Q: What does HSE06 give for Pb₅GeTe₆ (space group C2/m, monoclinic)?
A: The calculated bandgap energy is 1.1 eV.